formula	space group	system	theory	remark	isotropic hyperfine parameter a(⁶⁹Ga) [MHz]	dipolar hyperfine coupling T(⁶⁹Ga) (A∥ = A_iso + 2T) [MHz]
gallium nitride (GaN)	-	F_{N}-Al_{Ga} associate, charge +1, spin 1/2, about Cs symmetry, nucleus: Ga with 4 N at 1.94 to 1.95 Å, 3.13 Å from the atom with the most spin, mean of 2 alike	DFT-HSE06	this charge is never the stable one; the isotropic part lacks core polarization	53.6	2.54
β-Ga2O3	C2/m	C on O's site next to a vacancy of O, charge -1, spin 1/2, on the O site with 3 Ga at a mean 1.91 Å and the O site with 4 Ga at a mean 2.01 Å, about Cs symmetry, nucleus: Ga with 3 O at 1.86 to 1.89 Å, with the most spin	DD-PBE0 on HSE06 geometries	this charge is never the stable one; the isotropic part lacks core polarization	3210	87.1
gallium arsenide (GaAs)	-	Wᵢ, charge +1, spin 1/2, about C3v symmetry, nucleus: Ga with 4 As at 2.44 to 2.48 Å, 4.68 Å from the atom with the most spin, mean of 6 alike	r2SCAN on HSE06 geometries	the isotropic part lacks core polarization; in a test radical the isotropic part was over 25% off the all-electron value	-11.0	-0.54